DFT results

Task: estimate the r2SCAN with HSE06 band edges result for Se on Sb's site in Hf2ZrPt4Sb4 (I-42m) (site 4c at 0 0.5 0) (remark: further charges may be stable).
Answer: transition level ε(0/+1) measured from the VBM 1.19 eV and transition level ε(0/+1) measured down from the CBM 0.28 eV

Q: What does HSE give for interstitial H in InAl2Sb3 (Cc)?
A: The transition level ε(−1/+1) measured from the VBM is 0.69 eV and the transition level ε(−1/+1) measured down from the CBM is 0.93 eV.